Simulation summary

compound & symmetry & functional & density ρ [g/cc] & ⟨d$_{NN}$⟩ [Å] & a-axis length [Å] & b [Å] & lattice constant c [Å] & mean distance between the hafnium site and the 6 closest atoms [Å] \\
\hline
orthorhombic ordered Zr$_{0.5}$Hf$_{0.5}$O$_2$ & P2$_1$2$_1$2, no. 18 & r2SCAN meta-GGA & 7.509 & 2.039 & 4.933 & 5.223 & 5.728 & 2.088 \\